Calculated properties

With r2SCAN meta-GGA, we obtain for monoclinic Rb2InGe4As7 [Cm] (nonmagnetic calculation) a mean atomic volume of 29.2 Å^3/atom.